First-principles data

Compound, Symmetry, Case, Method, Remark, Result
Sc4V3FeO12, P-1, -, DFT-HSE06, doubtful: it includes the strain energy of another functional's geometry, formation energy from the elements -3.08 eV atom⁻¹
CaAgF₃(112̄0) slab, R3c, 11.9 Å slab, DFT-HSE06, -, surface formation energy 0.45 J/m^2
HfV₅Nb₂Co₄, I4/mmm, -, DFT-r2SCAN, doubtful, volume 14.1 Å^3/atom
Pd₂AsTe(010) slab, P2₁/c, 9.7 Å slab, AM05, -, work function Φ 4.74 eV
BaPdRhGe₂, I4̄m2, "Ag-for-Pd substitution, 1 in every 5 substituted", DFT-r2SCAN, -, "near-Fermi-level density of states (DOS, window half-width ≈ 0.4 eV) 0.594 states/eV per atom"
TaNb₃S₁₀, P1, -, DFT-HSE06, doubtful: it includes the strain energy of another functional's geometry, mixing energy relative to Ta₂S₅ and Nb₂S₅ in the C2/c structure 0.846 meV atom⁻¹
V10Ge7, P-31m, "neutral Ge interstitial, 34-atom cell", DFT-HSE06, -, "near-Fermi-level density of states (DOS, window half-width ≈ 0.4 eV) 0.473 states/eV per atom"
Sc₂Cu₂Al₂InSn, Cmmm, -, DFT-PBEsol, -, volume 17.4 Å^3/atom
MgAg₂TiSe₄(100) slab, I4̄, 8.9 Å slab, DFT-HSE06, -, theoretical band gap 2.02 eV
Pd₄Ag(110) slab, Immm, 9.0 Å slab, DFT-PBEsol, -, "near-Fermi-level density of states (DOS, window half-width ≈ 0.2 eV) 1.782 states/eV per atom"
Sr₆NbO₈, I4/mmm, "N-for-O substitution (6-fold site), 1 in every 16 substituted", optPBE-vdW, -, "near-Fermi-level density of states (DOS, window half-width ≈ 0.4 eV) 0.433 states/eV per atom"
GaPbIO6, P312, -, HSEsol, -, theoretical E_g^dir 3.563 eV
orthorhombic RuB₂, -, "Si-for-Ru substitution, 1 in every 8 substituted", DFT (LDA), doubtful: it includes the strain energy of another functional's geometry, substitution energy 2.75 eV
FeSeS(010) slab, P2₁/c, 13.8 Å slab, TASK, -, CBM depth below vacuum 3.96 eV
Cs₂RbScF₆, Fm3̄m, -, DFT-r2SCAN, -, theoretical band gap 7.61 eV
RhNiSi₄(112̄0) slab, R3̄m, 3.9 Å slab, DFT-r2SCAN, -, average nearest-neighbor distance 2.325 angstrom; film thickness measured between the outermost atomic centers 2.216 angstrom; minimum interatomic distance 2.266 angstrom